formula & symmetry & system & functional & remark & result \\
\hline
hexagonal vanadium aluminium carbide & P63/mmc & MAX-phase structure, in shear on (0001) along [2-1-10], other stresses relaxed & GGA-PBEsol & the same calculation in r2SCAN missed its lab check & ideal shear strength (first maximum of the true stress) 15.4 GPa \\
Cu6Sn5 & C2/c & η′-phase structure, axes b < c < a, β = 98°, in shear on (110) along [-110], other stresses relaxed & r²SCAN & this method missed its lab check; earlier instabilities weren't tested & ideal shear strength (first maximum of the true stress) 6.27 GPa \\
orthorhombic hafnium disilicide & Cmcm & C49 structure, axes c < a < b, in shear on (100) along [001], other stresses relaxed & RPBE & the same calculation in r2SCAN missed its lab check; in r2SCAN an instability sets in before the peak & ideal shear strength (first maximum of the true stress) 15.7 GPa \\
elemental silicon & Fd-3m & periodically ordered alloy containing 1 N_Si per 16 Si lattice sites, neutral Si15N cell of symmetry R3m, in shear on (111) along [11-2], other stresses relaxed & GGA-PBEsol & not checked against measurements; the structure may change to another form before the highest stress; the cell distorts with no load, and only one orientation of that was followed; earlier instabilities weren't tested; the guest probably rearranges at a first, lower peak & ideal shear strength (a later, higher peak of the true stress) 3.93 GPa \\
cubic cadmium(II) sulfide & F-43m & in shear on (111) along [1-10], other stresses relaxed & HSE06 on r2SCAN geometries & the same calculation in r2SCAN missed its lab check & ideal shear strength τ_max (estimated at the strain where the r2SCAN stress peaks) 2.85 GPa \\
cubic gallium monophosphide & F-43m & in shear on (111) along [-1-12], other stresses relaxed & RPBE & the same calculation in r2SCAN missed its lab check & ideal shear strength (first maximum of the true stress) 11.5 GPa \\
cubic ruthenium monosilicide & Pm-3m & under a constant hydrostatic pressure of 8 GPa, in shear on (110) along [001], other stresses relaxed, stress and strain counted from the hydrostatic state & GGA-PBEsol & not checked against measurements; in r2SCAN an instability sets in before the peak & ideal shear strength (first maximum of the true stress) 20.0 GPa; shear strain (engineering) at peak stress 28 % \\
hexagonal beryllium & P63/mmc & in shear on (10-10) along [-12-10], other stresses relaxed & RPBE & the same calculation in r2SCAN missed its lab check & ideal shear strength (first maximum of the true stress) 13.9 GPa \\